{"formula": "CrSnTe3", "sg": "R-3", "xc": "r2SCAN+SOC", "mL(Cr) with spins along the c direction [Bohr magnetons]": 0.017, "orbital magnetic moment of chromium with spins along the a axis [Bohr magnetons]": 0.012, "orbital magnetic moment of tellurium with spins along the a axis [Bohr magnetons]": 0.017}
{"formula": "CsLiF2", "sg": "C2/c", "case": "hole carriers", "xc": "r2SCAN+SOC", "remark": "The holes are so heavy that they may hop rather than move in bands, which the calculation assumes", "peak relaxation-time-normalized power factor at 900 K [×10¹⁰ W/(m K² s)]": 13}
{"formula": "TaCrIr2", "sg": "I4/mmm", "xc": "DFT (r2SCAN)", "EFG Vzz (Ir) [×10²¹ V/m²]": 3.44, "ηQ(Ir)": 0.21, "magnitude of the Ir quadrupole coupling constant [MHz]": 67.8, "highest zero-field quadrupole resonance frequency of the Ir nuclei [MHz]": 34.2}
{"formula": "Y3Pt2Sn3", "sg": "Cmcm", "xc": "DFT (r2SCAN)", "EFG Vzz (Pt) [×10²¹ V/m²]": 12.6, "ηQ(Pt)": 0.60}
{"formula": "Sr6ZnN", "sg": "C2/m", "xc": "r2SCAN+rVV10", "EFG Vzz (Zn) [×10²¹ V/m²]": -4.40, "ηQ(Zn)": 0.24, "magnitude of the Zn quadrupole coupling constant [MHz]": 13.0, "highest zero-field quadrupole resonance frequency of the Zn nuclei [MHz]": 3.85, "EFG Vzz (N) [×10²¹ V/m²]": 0.29, "ηQ(N)": 0.81}
{"formula": "La2Pt3AuSn4", "sg": "P-4m2", "xc": "DFT (r2SCAN)", "magnitude of the Au quadrupole coupling constant [MHz]": 125, "highest zero-field quadrupole resonance frequency of the Au nuclei [MHz]": 62.4}
{"formula": "Pb3O2I2", "sg": "Pnma", "xc": "r2SCAN+rVV10 and r2SCAN", "e⁻ polaron eff. mass [m_e]": 1.2}
{"formula": "Ca2VO3(AsO4)", "sg": "Cm", "case": "for T = 300 K", "xc": "DFT (r2SCAN)", "κph [W/m-K]": 3.9, "isotopically pure lattice thermal conductivity [W/m-K]": 3.9, "lattice thermal conductivity at a crystallite size of 100 nm [W/m-K]": 3.1, "lattice thermal diffusivity [mm²/s]": 1.9, "heat-capacity-weighted anharmonic linewidth-to-frequency ratio in percent": 2.9}